Simulation summary

cubic intermetallic CrFe7 in #225
functional: DFT (r2SCAN)
R(450 nm): 55 %
R(550 nm): 59 %
R(633 nm): 59 %
R(650 nm): 60 %

tetragonal In2MgPo4 in #121
functional: r2SCAN+rVV10
in-plane (ab) electron effective mass: 0.042 mₑ
effective electron mass in the c direction: 0.10 mₑ